Calculated properties

Compound & Symmetry & System & Functional & Result \\
\hline
Ti2CN & I41/amd & migration of the Os_Ti–V_Ti pair, an ordered alloy & r²SCAN & QB(Os, TS) from Bader charge analysis 0.86 e; Os magnetic moment at the saddle point 0 Bohr magnetons; transition-state relaxation volume 5.5 Å³; minimum Os-C distance at the transition state 2.00 Å; minimum Os-N distance at the transition state 2.07 Å; minimum Os-Ti distance at the transition state 2.53 Å \\
dinickel silicide & Pnma & vacancy-assisted Os migration, on Ni's site, paired with a vacancy of Ni, axes b < a < c & r²SCAN & Bader charge of Os in the lowest-energy configuration -1.02 e; magnetic moment of Os in the lowest-energy state 0 Bohr magnetons; ΔV_rel (ground state) 0.0 Å³; minimum Os-Si distance in the ground state 2.42 Å; minimum Os-Ni distance in the ground state 2.57 Å \\
nickel monosilicide & Pnma & Os_i migration, axes b < a < c & r²SCAN & Bader charge of Os in the lowest-energy configuration -1.64 e; magnetic moment of Os in the lowest-energy state 0 Bohr magnetons; ΔV_rel (ground state) 19.2 Å³; minimum Os-Si distance in the ground state 2.32 Å; minimum Os-Ni distance in the ground state 2.61 Å \\
platinum dialuminide & Fm-3m & vacancy-assisted Os migration, on Al's site, paired with a vacancy of Al & r²SCAN & QB(Os, TS) from Bader charge analysis -1.07 e; Os magnetic moment at the saddle point 0.54 Bohr magnetons; transition-state relaxation volume -1.9 Å³; minimum Os-Pt distance at the transition state 2.54 Å; minimum Os-Al distance at the transition state 2.56 Å \\